Calculated properties

Q: What does HSE06+D3(BJ) give for a Mo vacancy near the interface of h-BN on monolayer MoS2 (3.1 Å from interface 2 on the monolayer MoS₂ side, 6-fold S-coordinated site) (remark: one site in one model; the carrier is trapped on other atoms nearby; not converged with the cell's size; a broken-symmetry spin state; this method missed its lab check)?
A: The vertical level above valence band of monolayer MoS2 (charge -1 to -2) is 1.71 eV, the Franck-Condon relaxation energy in charge state -2 after the vertical transition from -1 is 0.05 eV, the vertical level above valence band of monolayer MoS2 (charge -2 to -1) is 1.52 eV, the Franck-Condon relaxation energy in charge state -1 after the vertical transition from -2 is 0.14 eV and the configuration coordinate displacement ΔQ for the -1/-2 transition is 2.8 amu^½ Å.